{"compound": "cubic cadmium(II) selenide", "space_group": "F4̄3m, no. 216", "method": "PET-OMat-S (machine-learned potential)", "compression modulus [GPa]": 45, "experiment": "CdSe (P63mc): bulk modulus 53 GPa"}